DFT results

At the r2SCAN+U level, NiAg₂TeO₅ in C2/m, No. 12 (remark: the magnetic order is undecided) shows a net spin moment of 0.00 μB/atom.